DFT results

r2SCAN+SOC gives In5N2P2As [R3m] a formation energy from the elements of -0.1 eV atom⁻¹. MS-B86bl gives Ti2VBi [P4/mmm] a formation energy from the elements of -0.1 eV atom⁻¹. PBEsol predicts that lithium triniobate (LiNb3O8) [Cm] has a formation energy from the elements of -2.6 eV atom⁻¹. LDA predicts that Ti2C [Fd-3m] (remark: doubtful: it includes the strain energy of another functional's geometry) has a formation energy from the elements of -0.7 eV atom⁻¹. WC gives BeAl2TeSe3 [P1] (remark: doubtful: it includes the strain energy of another functional's geometry) a formation energy from the elements of -0.7 eV atom⁻¹. r²SCAN gives CsTl2I3 [P-3m1] a formation energy from the elements of -1.2 eV atom⁻¹. PBEsol+D3(BJ) gives Na2PbI4 [Cmmm] (remark: doubtful: it includes the strain energy of another functional's geometry) a formation energy from the elements of -1.3 eV atom⁻¹. HSE06 gives MgZn3S2Te2 [Amm2] a formation energy from the elements of -0.8 eV atom⁻¹. vdW-DF-cx predicts that Ni5PTe2 [I4/mmm] (remark: doubtful: it includes the strain energy of another functional's geometry) has a formation energy from the elements of -0.3 eV atom⁻¹. LDA predicts that GaAlNAs [P-4m2] has a formation energy from the elements of -0.5 eV atom⁻¹. HSE06 predicts that Ca2TaO3 [C2/m] has a formation energy from the elements of -2.3 eV atom⁻¹. PET-OMat-S (machine-learned potential) predicts that AgZn2AlTe4 [I-42m] has a formation energy from the elements of -0.4 eV atom⁻¹. revTPSS gives LiBaOH [P4/nmm] (remark: doubtful: it includes the strain energy of another functional's geometry) a formation energy from the elements of -1.6 eV atom⁻¹. r²SCAN gives Mg2ZnCdTe4 [I-4] a formation energy from the elements of -0.8 eV atom⁻¹. TPSS gives LaAuN [P4/nmm] a formation energy from the elements of -0.9 eV atom⁻¹. r2SCAN+rVV10 gives SnHgSe2 [P63mc] a formation energy from the elements of -0.2 eV atom⁻¹. r²SCAN predicts that BaSrBiSbO6 [Cm] has a formation energy from the elements of -2.2 eV atom⁻¹. r²SCAN predicts that Cs2LiIrBr6 [P-3m1] has a formation energy from the elements of -1.5 eV atom⁻¹. SCAN predicts that Y2SbTe [R-3m] has a formation energy from the elements of -1.4 eV atom⁻¹. HSE06 gives Hf3VN4 [P-6m2] a formation energy from the elements of -1.5 eV atom⁻¹. r²SCAN gives Ba4Sr2ZrO8 [I4/mmm] a formation energy from the elements of -3.0 eV atom⁻¹. PET-OMAD-S (machine-learned potential) predicts that Pd3B [P6322] has a formation energy from the elements of -0.3 eV atom⁻¹. PBEsol predicts that Hg4Se3Te [R3m] has a formation energy from the elements of -0.2 eV atom⁻¹. BLYP gives Ti2Ir3Al [P4/mmm] (remark: doubtful: it includes the strain energy of another functional's geometry) a formation energy from the elements of -0.9 eV atom⁻¹.